Calculations on P on S's site next to a vacancy of Mo in 2H-MoS2 [P63/mmc] (2H polytype, at the measured lattice, charge -3, C1 but nearly Cs symmetry, local vibrational mode: the highest of 2, mainly a stretch of S-P) with DFT-r2SCAN (remark: the structure may be metastable in r2SCAN) yield an isotope shift of the harmonic wavenumber (³⁴S in place of ³²S at an S 2.08 Å from the defect's P) of -7.5 cm-1. With DFT-HSE06, we obtain for Ga at the Zr position neighboring N at the O position in monoclinic ZrO2 (charge +3, spin 1/2, on the O site with 3 Zr at a mean 2.09 Å, about C1 symmetry, nucleus: Ga with 4 O at 1.86 to 1.97 Å and 1 N at 1.94 Å, part of the defect, 1.94 Å from the atom with the most spin) (remark: the isotropic part lacks core polarization) an isotropic ⁶⁹Ga hyperfine coupling a of 99.0 MHz and an axial ⁶⁹Ga hyperfine coupling b (A∥ = a + 2b) of 11.4 MHz. With r²SCAN+rVV10, we obtain for the band of the Ge-S stretch of SH bonded to Ge (mixed with the Ge-S stretch of S bonded to Ge and Si; 2 modes per cell) at the reacting site after the step S-H* + SiMe3(NMe2) → S-SiMe3* + HNMe2 on fully passivated Ge(100)-2×1 with one SH on each dimer atom along one side of the row and one H on each along the other (simulation cell of 1.3 nm²) (remark: not checked against measurements; the product may have lower forms) an infrared intensity (per cell, field normal to the surface) of 10 km/mol. With DFT-HSE06, we obtain for Ge at a substitutional site neighboring a C interstitial in C [Fd-3m, no. 227] (charge -1, spin 1/2, about Cs symmetry, nucleus: C with 4 C at 1.50 to 1.56 Å, 2.17 Å from the atom with the most spin, mean of 2 alike) a principal ¹³C hyperfine value (smallest in size) of 39.6 MHz, a principal ¹³C hyperfine value (middle in size) of 40.3 MHz, a principal ¹³C hyperfine value (largest in size) of 51.1 MHz and a core-polarization part of the isotropic ¹³C hyperfine coupling of -2.33 MHz. With PBE0-D3(BJ)//ωB97X-D3(BJ), we obtain for the gas-phase addition pathway from CrO2Cl2 + SiH2Cl2 to CrO(SiH2ClO)Cl3 (remark: not checked against measurements; part of the path wasn't followed, so the barrier may be higher) an activation enthalpy at 298 K (from separated reactants, singlet path) of 108.8 kJ/mol. Calculations on an Y adatom on Cu(100) with r²SCAN+rVV10 yield a distance to the nearest Cu atom (at the easiest hop's saddle) of 2.51 Å, a height above the clean surface's outermost atom (at the easiest hop's saddle) of 1.96 Å, a Bader charge (at the easiest hop's saddle) of 1.39 e and a magnitude of its Hirshfeld spin moment (at the easiest hop's saddle) of 0.00 μB. With ωB97M-V//ωB97X-D3(BJ), we obtain for the gas-phase dissociation Y(OEt)3 → Y(OEt)2 + OEt (remark: not checked against measurements; a structure keeps a stray imaginary mode) a bond dissociation energy at 0 K of 4.72 eV. Calculations on a surface N atom (bonded to 3 Ga, and to Hf of the adsorbate; 0.1 Å below the adsorbate-free surface's top heavy atom; one of 2 alike) beside intact adsorbed HfCl4 on bare GaN(10-10) (coverage 1.01 per nm²) with r²SCAN+rVV10 yield a shortest bond length N-Ga of 1.94 Å, a longest bond length N-Ga of 1.98 Å and a bond length N-Hf (to the adsorbate) of 2.10 Å. Calculations on a shorted capacitor of polar (Pca21) Hf0.5Zr0.5O2 (001) between O-ended RuO2(100) electrodes (8 cation planes thick, ordered alloy, rutile RuO2 strained to fit the film, abrupt single-domain model, polarization counted from cubic fluorite, with 1/2 O removed and 1/2 N added for each outermost cation at its top interface, polarized away from the top interface) with PBEsol with a finer k-mesh on r²SCAN+rVV10 geometries (remark: the same calculation in HSE06 missed its lab check; an electrode reconstructed; sensitive to spin) yield an electron barrier (interface that the polarization points away from) of 2.51 eV, an electron barrier (interface that the polarization points toward) of 1.62 eV, a hole barrier (interface that the polarization points away from) of 1.51 eV and a hole barrier (interface that the polarization points toward) of 2.40 eV. With PBEsol on r²SCAN geometries, we obtain for Sb at the O position in IrO2 [P4_2/mnm, no. 136] (element-rich limits at μi = μi(pure element) or where a vacancy formation energy reaches zero, other compounds neglected) (remark: not checked against measurements) a solution energy (Ir-rich, Sb from bulk Sb) of 6.08 eV and a solution energy (O-rich, Sb from bulk Sb) of 7.40 eV. Calculations on the reaction Si-O + CH3OH → Si-OCH3 + H-O of one molecule with one Si-O bond in organosilicate glass (SiCOH) with CH2 as a quarter of its bridges (modelled as Si32C16O48H32) (at one 1.63 Å bond picked for a low transition state, with the attacked Si bonded to 4 O, and the leaving O to 2 Si at an angle of 134° to the bond) with transition-state theory on r²SCAN+rVV10 (remark: not checked against measurements; the glass is a bond-switching model; no tunnelling or back reaction) yield a log10 of the prefactor in s⁻¹ (including the zero-point term, 900 °C) of 11.9. Calculations on a neutral S atom on Si's site in Si(001)-(2×1)-Br surface (surface supercell of 2.36 nm²) with RPBE//r²SCAN+rVV10 (remark: r2SCAN+rVV10 missed its lab check; includes a rearrangement of the surface; other bonds change too) yield a segregation energy from the ninth atomic layer to the top atomic layer (negative if favourable) of -0.12 eV. With rev-vdW-DF2, we obtain for the band of the rock of CH3 bonded to N (mixed with the antisymmetric deformation of CH3 bonded to N; the highest in wavenumber of 4 such; one mode per cell) at the reacting site after the step SiMe2(NMe2)2 → SiMe2(NMe2)* + NMe2* on bare α-Al2O3(0001) (1.4 nm² cell) (remark: not checked against measurements; other bonds also changed, which the equation doesn't show; the product may have lower forms) an infrared intensity (per cell, field normal to the surface) of 24 km/mol. Calculations on N_O point defect close to the interface of amorphous HfO2 on amorphous InGa3Zn2O8 (site with 1 Ga, 1 Hf and 1 Zn neighbors in amorphous InGa3Zn2O8, 0.6 Å away from interface 1) with DFT-HSE06 (remark: one site in one model; shallow levels aren't counted; includes a wider rearrangement of the stack; a more oxidized form may be more stable) yield a stable charge with the Fermi level at the VBM of amorphous InGa3Zn2O8 of 5 e and a stable charge with the Fermi level at the CBM of amorphous InGa3Zn2O8 of -1 e. With HISS, we obtain for an O vacancy near the interface of HfO2 on In-terminated InP(001) (1.2 Å into the amorphous HfO2 from interface 1, the upper cation-terminated (001) face of InP against HfO2, at a site bonded to 2 Hf + 1 In) (remark: one site in one model; shallow levels aren't counted; a nearby site is lower; a lower state of another sort isn't counted; a lower structure may be missing) a stable charge with the Fermi level at the VBM of InP of 2 e and a stable charge with the Fermi level at the CBM of InP of 0.00 e. Calculations on an Sn atom dissolved interstitially in amorphous La2O3 (charge q = +2, EF − E_VBM = Eg/2, mean of the per-cell minimum-energy sites) with DFT-r2SCAN (remark: not checked against measurements; a learned potential made the glass; the glass settled further in some cells) yield a solution energy (against bulk Sn) of -0.68 eV and a solution energy (against a free Sn atom) of -3.81 eV.